DFT results

At the PBEsol level, the (110) surface of AgCu [P4/mmm] (8.2 Å film) shows a surface energy of 1.4 J/m2.

According to PET-MAD-S 1.6 (machine-learned potential), a (110) slab of BaMg3 [Fm-3m] (5.5 Å thick) has a surface energy of 0.4 J/m2.